α-quartz SiO2 (P3221), C on Si's site next to N on O's site, charge 0, C1 symmetry / PBEsol at r2SCAN's lattice / mean distance from C to 3 O neighbours (for the defect's C): 1.404 Å / bond length N-C (at the defect): 1.416 Å